{"compound": "amorphous InGaZnO4 (cooled at 3 K/ps)", "system": "O atom (bonded to 2 Ga and 1 Zn; 3.14 Å from the defect) at an O vacancy holding one H (charge -1; as H on metal; the missing O was bonded to 1 In, 1 Ga and 1 Zn; nearest metals Zn at 1.7 Å, In at 2.0 Å, Ga at 2.6 Å, Ga at 3.4 Å and Ga at 3.6 Å)", "method": "LAK on r2SCAN geometries", "remark": "such values missed their lab check; a learned potential made the glass; metals trap two of the electrons, and in HSE06 such forms are almost never as stable as charge +1; the sign means little, as η is near 1", "¹⁷O NMR quadrupolar coupling parameter C_Q [MHz]": -4.12}
{"compound": "a-Ga-Zn-O (cation ratio Ga:Zn = 2:1)", "system": "O atom (bonded to 2 Ga and 1 Zn; 3.01 Å from the defect) at an O vacancy with one H 2.6 Å away (charge -1; as H on metal; the missing O was bonded to 3 Ga; the metals nearest to the vacant site are Ga at 1.4 Å, Ga at 1.6 Å, Ga at 2.2 Å, Ga at 3.4 Å and Zn at 3.4 Å)", "method": "r²SCAN", "remark": "such values missed their lab check; a learned potential made the glass; metals trap two of the electrons", "¹⁷O NMR quadrupolar coupling parameter C_Q [MHz]": 5.72, "asymmetry ηQ of the quadrupole coupling tensor": 0.37}
{"compound": "a-Ga-Zn-O (cation ratio Ga:Zn = 5:1)", "system": "O atom (bonded to 3 Ga; 3.39 Å from the defect) at interstitial H (charge -1; as a hydroxyl; nearest metals Zn at 2.5 Å, Ga at 2.5 Å, Ga at 2.5 Å, Ga at 2.6 Å and Ga at 2.8 Å)", "method": "HSE06 on r2SCAN geometries", "remark": "such values missed their lab check; a learned potential made the glass; metals trap two of the electrons; includes a lasting rearrangement of the glass", "¹⁷O NMR quadrupolar coupling parameter C_Q [MHz]": 6.00}
{"compound": "a-In-Ga-O (cation ratio In:Ga = 1:2)", "system": "O atom (bonded to 1 In and 2 Ga; 3.65 Å from the defect) at an O vacancy (charge +2; the missing O was bonded to 1 In and 2 Ga; nearest metals Ga at 1.8 Å, In at 2.1 Å, Ga at 2.6 Å, Ga at 3.2 Å and In at 3.3 Å)", "method": "LAK on r2SCAN geometries", "remark": "such values missed their lab check; a learned potential made the glass; includes a lasting rearrangement of the glass", "¹⁷O NMR quadrupolar coupling parameter C_Q [MHz]": 4.77}